First-principles data

V4O7 (P-1)
functional: Boltzmann equation in the hybrid HSE06
HSE06 BTE fraction of phonon thermal conductivity arising from intermode tunneling at 300 K: 5.63 %
HSE06 average phonon linewidth-to-frequency ratio at 300 K: 1.3 %

cubic CaSc2O4 (Fd-3m, no. 227)
functional: Boltzmann equation in the hybrid HSE06
HSE06 BTE fraction of phonon thermal conductivity arising from intermode tunneling at 300 K: 5.42 %
highest-to-lowest directional ratio of lattice thermal conductivity κl at 300 K obtained by solving the BTE with HSE06: 1.00
smallest eigenvalue of the HSE06 κl tensor at 300 K: 14.18 W/(m K)
average phonon linewidth-to-frequency ratio at 300 K from the Boltzmann transport equation with HSE06: 1.71 %
direction-averaged lattice thermal conductivity κ_lat at 300 K from the HSE06 phonon BTE: 14.18 W/(m K)